Simulation summary

K<sub>4</sub>Ru<sub>2</sub>H<sub>7</sub>P<sub>4</sub>O<sub>18</sub> (space group P2<sub>1</sub>/c) / r²SCAN+rVV10 (remark: the magnetic order is undecided) / maximum local magnetic moment 1.05 μ_B / magnetization 0.08 T
CoRh<sub>2</sub>Te<sub>4</sub> (space group C2/m), spin-restricted / DFT (PBE) / formation energy -0.28 eV per atom